Simulation summary

Q: What does HSE give for orthorhombic AlInN2 in Cmmm?
A: The ΔE_mix vs. P42/mnm AlN and P42/mnm InN is 46.66 meV atom⁻¹.

Q: What does HSE give for Al3InN4 in Amm2?
A: The ΔE_mix vs. P42/mnm AlN and P42/mnm InN is 77.18 meV atom⁻¹.